Crystal	Case	Functional	Result
m-zirconium oxide	N dopant on an O site next to a Ga dopant on a Zr site	HSE06	binding energy (EF = Ev + Eg/2, positive = bound) -0.05 eV; binding energy (n-type limit, EF = Ec, positive = bound) -0.05 eV; binding energy (neutral defects, positive = bound) 2.32 eV
hexagonal lanthanum(III) oxide	La vacancy next to a Zr dopant on a La site	r2SCAN	binding energy ((Zr_La–V_La)′′ from Zr_La• + V_La′′′, positive = bound) 0.69 eV